Computed values

formula; system; functional; remark; ground-state N partial charge from intrinsic atomic orbitals [e]
nitrided SiO2 on the (11-20) face of 4H-SiC; "N atom (bonded to 3 Si at 1.74 to 1.76 Å; 0.9 Å into the 4H-SiC from the interface) in a stack"; HSE06 hybrid DFT; one small model of the interface; -1.08
Si3N4 on the polar faces of Al0.25Ga0.75N; "N atom (bonded to 3 Si at 1.73 to 1.86 Å; 3.0 Å from the defect's centre; 3.9 Å into the amorphous Si3N4 from the interface at the N face (000-1) of Al0.25Ga0.75N) at an N vacancy (charge +3; 1.8 Å into the amorphous Si3N4 from the interface at the N face (000-1) of Al0.25Ga0.75N) in a stack"; HSE06 hybrid DFT; one small model of the interface; -1.03